Formula, Space group, System, Method, Remark, Result, observed
Ge₁₁Si₃, #1, "In substitutional on Ge (InGe) (site 6 of 11), substitution level 1/22", DFT-PBEsol, doubtful, substitution energy 0.6 eV, -
HfTiO4, C2/m, "(110) surface, 10.9 Å film", DFT-PBE, doubtful: it includes the strain energy of another functional's geometry, E_surf 0.6 J/m2, -
L21 Ru₂FeSn (110) surface, -, t_film = 4.3 Å, DFT-PBEsol, -, total magnetic moment per atom 0.7 μB/atom, -
niobium mononitride (110) surface, #109, t_film = 6.1 Å, MACE-MPA-0+D3(BJ) (machine-learned potential), -, E_surf 3.4 J/m2, -
W₄SeTe₇, #8, "neutral Se-on-Te antisite defect (SeTe) (site 3 of 7), cell size N_atoms = 24", r²SCAN+rVV10, -, average nearest-neighbor outward relaxation at the defect site -0.055 Å; maximum change in position of a host atom 0.057 Å, -
SnGe₂Si₅, #6, -, DFT-PBE, -, Hill-averaged shear modulus GH 51.56 GPa; VRH-averaged elastic modulus E 124.9 GPa; ΔH_mix relative to Sn₃Si₅ (Pm) and Ge₃Si₅ (Pm) 15.37 meV/atom, -
HgZnSe₂, #156, -, SevenNet-l3i5 (machine-learned potential), -, volume per atom 27 A^3/atom, -
CoMoSi₄, #65, -, DFT-r2SCAN, -, total magnetic moment per atom 0.3 μB/atom, -
KAuS, #63, "P substitutional on S (PS), substitution level 1/8", r²SCAN+rVV10, -, total spin magnetic moment of the cell 1 Bohr magnetons; maximum local spin moment 0.295 Bohr magnetons, -
LaMnAs (100) surface, #129, t_film = 8.0 Å, DFT-PBE, -, "near-Fermi-level density of states (DOS, window half-width ≈ 0.2 eV) 0.852 states/eV per atom; spin polarization near the Fermi level -24.39 %; maximum local spin moment 2.129 Bohr magnetons", -
MgSn₃O₄, #38, -, PBE+D3(BJ), -, direction-averaged hole mass mh (harmonic mean) 0.851 m₀, -
In₂SeS, #156, "two-dimensional crystal, N = 2 layers", HSE06@PBE, -, computed VBM–CBM gap 1.9 eV, -
Ga3Al2P4As, Cm, "(010) surface, 7.8 Å film", DFT-PBE, -, ionization potential (IP) 5.3 eV, -
MgCdZnO3, P3m1, "(11-20) surface, 10.0 Å film", DFT-PBEsol, -, ionization potential (IP) 5.6 eV, -
Ti2Sn2MoSe10, C2, -, rev-vdW-DF2, -, "near-Fermi-level density of states (DOS, window half-width ≈ 0.4 eV) 0.492 states/eV per atom", -
table salt (110) surface, -, t_film = 9.9 Å, PBE+D4, -, ionization potential (IP) 6.2 eV, NaCl (Fm-3m): ionisation energy = 8.54 eV (photoelectric threshold)
LaYN₂, #123, -, AM05, -, ΔH_mix relative to LaN (Fm3̄m) and YN (Fm3̄m) 84.63 meV/atom, -
rutile vanadium(IV) oxide, -, -, DFT-r2SCAN, -, "near-Fermi-level density of states (DOS, window half-width ≈ 0.4 eV) 0.468 states/eV per atom; spin polarization near the Fermi level 99.60 %; maximum local spin moment 1.117 Bohr magnetons", -
pyrite-type palladium diantimonide (001) surface, -, t_film = 6.5 Å, AM05, doubtful: it includes the strain energy of another functional's geometry, E_surf 0.8 J/m2, -
Mg₃Cd₃S₃Te₂Se, #157, -, DFT (LDA), -, volume per atom 27 A^3/atom, -
GeSi₂, #12, -, GLLB-SC, -, computed lowest direct band-gap energy E_dir 0.743 eV, -
WSnTe2Se2, P-1, -, LAK, doubtful: it includes the strain energy of another functional's geometry, ΔH_mix relative to WSnTe₄ (Imma) and WSnSe₄ (Imma) 8.866 meV/atom, -
NbW₃Se₈, #187, "I substitutional on Se (ISe) (site 2 of 4), substitution level 1/24", PET-OMat-S (machine-learned potential), doubtful: it includes the strain energy of another functional's geometry, substitution energy 1.5 eV, -
NaLi2Ga3S3Se3, P31m, -, MACE-MPA-0 (machine-learned potential), -, formation enthalpy -0.8 eV/atom, -
Cd2YBiO4Br2, Pm, -, DFT-PBEsol, doubtful, direction-averaged hole mass mh (harmonic mean) 2.069 m₀, -
silver hydrogen fluoride (101̄0) surface, #166, t_film = 7.8 Å, DFT-r2SCAN, -, ionization potential (IP) 6.3 eV, -
TaNb₂N₃, #189, -, r²SCAN+rVV10, -, computed VBM–CBM gap 0.0 eV, -
InGaSe2, P63mc, "sheet, 1 layer", HSE06@PBE, doubtful, electron affinity 4.0 eV, -
Cd₂AsI, #156, "two-dimensional crystal, N = 3 layers", PBE+D3(BJ), doubtful, work function φ 4.3 eV, -
Pd₄SnPbGe₂, #9, -, PET-OMAD-S (machine-learned potential), -, formation enthalpy -0.5 eV/atom, -
TeSe₁₁, #5, -, rVV10, -, Hill-averaged shear modulus GH 14.56 GPa; VRH-averaged elastic modulus E 36.90 GPa; highest Gamma-point phonon wavenumber of the calculated cell 212.3 cm⁻¹; ΔH_mix from the P3121 end members Te and Se 1.304 meV/atom; polycrystalline Poisson's ratio ν (Hill average) 0.267, -
tetradymite-type Sb₂SeTe₂, #166, "P substitutional on Se (PSe), at a (0001) biaxial strain of -0.8% (ordered structure's axes), site fraction 1/7", PBE+D3(BJ), -, computed gap between the highest occupied and lowest unoccupied levels 0.000 eV, -